| Compound | Symmetry | System | Functional | Remark | Result |
|---|---|---|---|---|---|
| monoclinic Pd3AgTe | #11 | - | PET-OMat-S (machine-learned potential) | - | lowest Γ-point phonon frequency excluding acoustic modes (imaginary reported as negative) 17.59 cm^-1 |
| Ta8Ge5 | R-3m | Si substituting for Ge (12-fold site), 1 in 10 | PET-OMAD-S (machine-learned potential) | - | substitutional energy -0.57 eV |
| monoclinic Ba2LaHfO6 | #12 | neutral antisite Hf on the Ba sublattice, 30-atom cell | HSE06 hybrid DFT | - | density of electronic states g(E) within roughly 0.4 eV on either side of the Fermi level 0.493 states/eV per atom |
| Au6Cu5In | - | (001) film, about 13 Å thick ({110} on the underlying cubic axes), with Ag for the outermost Au | DFT (PBEsol) | - | average nearest-neighbor distance 2.640 Å; height difference Δz between the highest and lowest atoms 11.30 Å; substituent–host nearest-neighbor distance in the film 2.644 Å |
| hexagonal Ta4NbVN6 | #174 | neutral antisite vanadium on the Ta sublattice (site 3 of 3), 36-atom cell | r2SCAN+SOC | - | density of electronic states g(E) within roughly 0.4 eV on either side of the Fermi level 0.180 states/eV per atom |
| trigonal Mg2Ag3In(10-10) slab | #164 | 4.1 Å film | DFT (PBEsol) | - | density of electronic states g(E) within roughly 0.2 eV on either side of the Fermi level 0.385 states/eV per atom |
| monoclinic HgZn2SSe2 | #8 | - | HSE06 hybrid DFT | - | calculated energy gap 1.04 eV |
| orthorhombic ZrSnSe4 | #31 | - | vdW-DF-cx | - | calculated energy gap 0.00 eV |
| InGa5Te3Se3 | Cm | - | MACE-MPA-0+D3(BJ) (machine-learned potential) | without LO-TO splitting | highest optical phonon frequency at Γ 259 cm^-1 |
| orthorhombic Y2CoNi3As4 | #21 | - | DFT (PBEsol) | doubtful: it relaxed to a cell whose proportions differ from the given one's by over 8% | density of electronic states g(E) within roughly 0.4 eV on either side of the Fermi level 0.526 states/eV per atom; spin polarization near the Fermi level -12.98 %; maximum atom-resolved spin moment 0.519 Bohr magnetons |
| Mo2Ta3NbAl2C6 | Pm | - | PET-MAD-S 1.6 (machine-learned potential) | - | formation energy from the elements -0.29 eV/atom |
| tetragonal Rb2PdI6 | #87 | - | HSE03 | - | calculated largest spacing between adjacent energy levels near the Fermi level 0.701 eV; calculated HOMO-LUMO energy gap ΔE_HL 0.701 eV |
| orthorhombic NbRhAs | #62 | - | DFT (PBEsol) | - | formation energy from the elements -0.66 eV/atom |
| tetragonal TaNb2(001) slab | #139 | 4.9 Å film | DFT (PBEsol) | - | density of electronic states g(E) within roughly 0.2 eV on either side of the Fermi level 0.949 states/eV per atom |
| orthorhombic CaTl2O4 | #63 | substitutional Mg on the Ca site, 1 in 6 | HSE06 hybrid DFT | - | substitutional energy 1.80 eV |
| monoclinic Ga2Al5As7 | #8 | neutral native As interstitial, 42-atom cell | r2SCAN meta-GGA | - | maximum change in position of a host atom 0.921 Å |
| cubic AgCuAl6 | #225 | neutral antisite Al on the Cu sublattice, 32-atom cell, from the pure elements | HSE06 hybrid DFT | doubtful: it includes the strain energy of another functional's geometry | E_f 0.10 eV |
| trigonal Co2NiCu(11-20) slab | #156 | 7.4 Å film | HSE06 hybrid DFT | - | magnetization M 1.25 μB per atom |
| TiVMo2N4 | P-6m2 | (11-20) surface, 7.0 Å film | r2SCAN meta-GGA | - | average nearest-neighbor distance 2.013 Å; slab thickness between the outermost nuclei 5.632 Å; shortest interatomic distance 1.885 Å |
| Sc3AuIn2 | P4/mmm | (101) surface, 12.7 Å film | HSE06 hybrid DFT | - | calculated energy gap 0.00 eV |
| Ca3Ni2Ga3 | C2/m | (010) surface, 10.2 Å film | r2SCAN meta-GGA | - | electron work function 3.57 eV |
| Sr3Cr2O8 | R-3m | neutral O vacancy (5-fold site), 26-atom cell | HSE06 hybrid DFT | - | net magnetic moment of the simulation cell (spin only) 6 Bohr magnetons; maximum atom-resolved spin moment 1.624 Bohr magnetons |
| GeSiO4 | P-421m | - | r2SCAN meta-GGA | - | calculated energy gap 3.89 eV |
| monoclinic Cd5Zn2Se7 | #8 | substitutional S on the Se site (site 1 of 7), 1 in 21 | r2SCAN meta-GGA | - | substitutional energy -0.15 eV |